Calculated properties

Li2ZnGeSe4 (space group Pc), at 300 K | DFT-r2SCAN | phononic part of the thermal conductivity: 4.3 W/m·K | k_L (no isotope scattering): 4.4 W/m·K | κ_lat (grain size 100 nm): 2.3 W/m·K | lattice thermal diffusivity α_L: 2.7 mm²/s | volumetric heat capacity at constant volume: 1.62 MJ/(m³ K) | anharmonic phonon line width in % of frequency (heat-capacity-weighted average): 1.4
O₆Sn₂Ti (space group P4₂/mnm, no. 136), at 300 K | DFT-r2SCAN | phononic part of the thermal conductivity: 19 W/m·K | k_L (no isotope scattering): 19 W/m·K | κ_lat (grain size 100 nm): 11 W/m·K | lattice thermal diffusivity α_L: 7.0 mm²/s | volumetric heat capacity at constant volume: 2.67 MJ/(m³ K) | anharmonic phonon line width in % of frequency (heat-capacity-weighted average): 1.4
paramelaconite (Cu₄O₃), at 300 K | DFT-r2SCAN | lattice thermal conductivity along the a axis: 16 W/m·K | b-axis lattice thermal conductivity: 16 W/m·K | lattice thermal conductivity κ_l in the c direction: 13 W/m·K
scheelite-type GdO₄V, at 600 K | DFT-r2SCAN | lattice thermal conductivity along the a axis: 3.6 W/m·K | b-axis lattice thermal conductivity: 3.6 W/m·K | lattice thermal conductivity κ_l in the c direction: 2.9 W/m·K
delafossite CoPdO2 (space group R-3m), at 600 K | r2SCAN+U (remark: metallic, and in good metals electrons carry most of the heat; by r2SCAN, their part is 140 W/(m K) at 300 K; the lattice part leaves out scattering by electrons, so may be too high) | lattice thermal conductivity along the a axis: 50 W/m·K | b-axis lattice thermal conductivity: 50 W/m·K | lattice thermal conductivity κ_l in the c direction: 49 W/m·K
SeSn (space group I4/m, no. 87), at 300 K | r2SCAN+rVV10 | phononic part of the thermal conductivity: 1.2 W/m·K | k_L (no isotope scattering): 1.2 W/m·K | κ_lat (grain size 100 nm): 1.0 W/m·K | lattice thermal diffusivity α_L: 0.99 mm²/s | volumetric heat capacity at constant volume: 1.24 MJ/(m³ K) | anharmonic phonon line width in % of frequency (heat-capacity-weighted average): 3.4; vs measured: SeSn (Pnma): thermal conductivity 0.65 W/(m K) (polycrystal, 300 K, total)
AgO₄Te (space group P2₁/c, no. 14), at 600 K | DFT-r2SCAN | lattice thermal conductivity along the a axis: 4.0 W/m·K | b-axis lattice thermal conductivity: 5.8 W/m·K | lattice thermal conductivity κ_l in the c direction: 8.6 W/m·K
AlBCu₂S₄ (space group I-4, no. 82), at 600 K | DFT-r2SCAN | phononic part of the thermal conductivity: 3.2 W/m·K | k_L (no isotope scattering): 3.2 W/m·K | κ_lat (grain size 100 nm): 1.9 W/m·K | lattice thermal diffusivity α_L: 1.3 mm²/s | volumetric heat capacity at constant volume: 2.43 MJ/(m³ K) | anharmonic phonon line width in % of frequency (heat-capacity-weighted average): 4.5
BaO₈S₂V (space group R-3, no. 148), at 300 K | r2SCAN+U | phononic part of the thermal conductivity: 3.0 W/m·K | k_L (no isotope scattering): 3.0 W/m·K | κ_lat (grain size 100 nm): 2.3 W/m·K | lattice thermal diffusivity α_L: 1.4 mm²/s | volumetric heat capacity at constant volume: 2.11 MJ/(m³ K) | anharmonic phonon line width in % of frequency (heat-capacity-weighted average): 2.2
F₆GaV (space group R-3, no. 148), at 600 K | r2SCAN+U | lattice thermal conductivity along the a axis: 4.3 W/m·K | b-axis lattice thermal conductivity: 4.3 W/m·K | lattice thermal conductivity κ_l in the c direction: 6.0 W/m·K
O₁₂Rh₂Se₄Sr (space group P2/m, no. 10), at 600 K | DFT-r2SCAN | phononic part of the thermal conductivity: 2.5 W/m·K | k_L (no isotope scattering): 2.5 W/m·K | κ_lat (grain size 100 nm): 2.1 W/m·K | lattice thermal diffusivity α_L: 0.91 mm²/s | volumetric heat capacity at constant volume: 2.72 MJ/(m³ K) | anharmonic phonon line width in % of frequency (heat-capacity-weighted average): 4.5
CrFe₃O₈Zn₂ (space group R-3m, no. 166), at 300 K | r2SCAN+U | lattice thermal conductivity along the a axis: 22 W/m·K | b-axis lattice thermal conductivity: 22 W/m·K | lattice thermal conductivity κ_l in the c direction: 23 W/m·K
Co₃CrMg₂S₈ (space group R-3m, no. 166), at 300 K | DFT-r2SCAN | phononic part of the thermal conductivity: 20 W/m·K | k_L (no isotope scattering): 20 W/m·K | κ_lat (grain size 100 nm): 9.1 W/m·K | lattice thermal diffusivity α_L: 9.6 mm²/s | volumetric heat capacity at constant volume: 2.08 MJ/(m³ K) | anharmonic phonon line width in % of frequency (heat-capacity-weighted average): 0.46
double perovskite O₆RuSr₂Tb, at 300 K | DFT-r2SCAN | lattice thermal conductivity along the a axis: 3.0 W/m·K | b-axis lattice thermal conductivity: 3.0 W/m·K | lattice thermal conductivity κ_l in the c direction: 3.0 W/m·K
ilmenite-type ZnSnO3 (space group R-3), at 300 K | DFT-r2SCAN | phononic part of the thermal conductivity: 7.1 W/m·K | k_L (no isotope scattering): 7.2 W/m·K | κ_lat (grain size 100 nm): 4.4 W/m·K | lattice thermal diffusivity α_L: 2.5 mm²/s | volumetric heat capacity at constant volume: 2.83 MJ/(m³ K) | anharmonic phonon line width in % of frequency (heat-capacity-weighted average): 2.3
AlGeSe₃ (space group P-31m, no. 162), at 300 K | r2SCAN+rVV10 | lattice thermal conductivity along the a axis: 8.8 W/m·K | b-axis lattice thermal conductivity: 8.8 W/m·K | lattice thermal conductivity κ_l in the c direction: 1.6 W/m·K
Al₁₂CaO₂₇Si₄ (space group P-3, no. 147), at 600 K | DFT-r2SCAN | lattice thermal conductivity along the a axis: 5.0 W/m·K | b-axis lattice thermal conductivity: 5.0 W/m·K | lattice thermal conductivity κ_l in the c direction: 5.0 W/m·K
La2N2Se (space group C2/c), at 300 K | DFT-r2SCAN | lattice thermal conductivity along the a axis: 3.2 W/m·K | b-axis lattice thermal conductivity: 3.1 W/m·K | lattice thermal conductivity κ_l in the c direction: 3.1 W/m·K
AlCuSeTe (space group I2₁2₁2₁, no. 24), at 600 K | DFT-r2SCAN | lattice thermal conductivity along the a axis: 2.2 W/m·K | b-axis lattice thermal conductivity: 2.2 W/m·K | lattice thermal conductivity κ_l in the c direction: 2.3 W/m·K
MgSn(AsO4)2 (space group C2/m), at 600 K | DFT-r2SCAN | lattice thermal conductivity along the a axis: 4.1 W/m·K | b-axis lattice thermal conductivity: 5.6 W/m·K | lattice thermal conductivity κ_l in the c direction: 3.3 W/m·K
rock salt CaSe, at 600 K | r2SCAN+rVV10 | phononic part of the thermal conductivity: 8.2 W/m·K | k_L (no isotope scattering): 8.5 W/m·K | κ_lat (grain size 100 nm): 5.6 W/m·K | lattice thermal diffusivity α_L: 5.1 mm²/s | volumetric heat capacity at constant volume: 1.59 MJ/(m³ K) | anharmonic phonon line width in % of frequency (heat-capacity-weighted average): 2.1
Sr2Mg2P3 (space group C2/m), at 600 K | DFT-r2SCAN | lattice thermal conductivity along the a axis: 1.4 W/m·K | b-axis lattice thermal conductivity: 2.2 W/m·K | lattice thermal conductivity κ_l in the c direction: 1.5 W/m·K
Ba₃S₅Ti (space group I4/mcm, no. 140), at 300 K | r2SCAN+rVV10 | phononic part of the thermal conductivity: 0.87 W/m·K | k_L (no isotope scattering): 0.87 W/m·K | κ_lat (grain size 100 nm): 0.76 W/m·K | lattice thermal diffusivity α_L: 0.62 mm²/s | volumetric heat capacity at constant volume: 1.40 MJ/(m³ K) | anharmonic phonon line width in % of frequency (heat-capacity-weighted average): 4.6
GaN₄TaZn₂ (space group Pmn2₁, no. 31), at 600 K | DFT-r2SCAN | phononic part of the thermal conductivity: 18 W/m·K | k_L (no isotope scattering): 18 W/m·K | κ_lat (grain size 100 nm): 8.9 W/m·K | lattice thermal diffusivity α_L: 5.6 mm²/s | volumetric heat capacity at constant volume: 3.11 MJ/(m³ K) | anharmonic phonon line width in % of frequency (heat-capacity-weighted average): 1.3